Calculated properties

Task: estimate the r²SCAN result for the 121Sb Mössbauer spectrum of La2Pd8Sb (Amm2).
Answer: antimony isomer shift referenced to InSb 2.04 mm/s, Sb quadrupole coupling constant -2.48 mm/s, electric field gradient Vzz at Sb 5.65 ×10²¹ V/m² and (Vxx − Vyy)/Vzz at the Sb site 0.72

Q: What does r²SCAN give for orthorhombic CeNiSnH (Pnma)?
A: The CIELAB lightness is 74, the a* is 0.00, the b* coordinate in CIELAB colour space is 5 and the chroma in the CIE L*a*b* colour space is 5.

Task: estimate the r2SCAN+rVV10 shifted to the HSE06 gap result for K4Ba2GeP4 (Cc).
Answer: long-wavelength refractive index 2.56, high-frequency relative permittivity 6.56, RI at 589 nm 2.85, birefringence in the long-wavelength limit 0.080, refractive-index anisotropy at 589 nm 0.130 and E_onset (direct absorption, α = 1/μm) 1.44 eV

Task: estimate the r²SCAN result for CuGe2As3 (Cc).
Answer: NN Cu–As separation 2.34 Å and NN Ge–As separation 2.41 Å

Task: estimate the r²SCAN result for rhombohedral Sr3IO6 (R-3).
Answer: avg. Bader vol. (Sr) 17.9 Å3, avg. Bader vol. (I) 11.2 Å3 and avg. Bader vol. (O) 17.1 Å3

Q: What does r²SCAN give for Co2PdPtSi2 (P4mm)?
A: The reflectivity for light of wavelength 450 nm is 50 %, the reflectivity for light of wavelength 550 nm is 49 %, the reflectivity for light of wavelength 633 nm is 47 % and the reflectivity for light of wavelength 650 nm is 47 %.

Q: What does r2SCAN+rVV10 give for triclinic C8H8N2OS (P-1)?
A: The splitting of the top two valence bands is 0.22 eV.

Q: What does r²SCAN give for La2MgAlN (P4/mmm) (remark: metallic, and in good metals electrons carry most of the heat)?
A: The bulk/shear modulus ratio is 1.53, the longitudinal sound velocity vL is 5.21 km s⁻¹, the sound velocity vT (shear mode) is 3.08 km s⁻¹, the average speed of sound is 3.41 km s⁻¹, the θD is 355 K and the κ_min is 0.78 W/(m·K).

Task: estimate the r²SCAN result for D03 Fe3Ni.
Answer: CIELAB lightness 83, a* -5, b* coordinate in CIELAB colour space 5 and chroma in the CIE L*a*b* colour space 7

Task: estimate the r2SCAN+U result for triclinic SrCa7Mn6Ti2O23 (P1).
Answer: calculated band gap 0.00 eV

Task: estimate the r²SCAN result for Sc3MgPd12 (P4/mmm).
Answer: reflectivity for light of wavelength 450 nm 70 %, reflectivity for light of wavelength 550 nm 59 %, reflectivity for light of wavelength 633 nm 49 % and reflectivity for light of wavelength 650 nm 48 %

Task: estimate the r²SCAN result for hexagonal ScNi2In (P6_3/mmc).
Answer: (ρλ)_max (worst transport axis) 16.1 ×10⁻¹⁶ Ω m²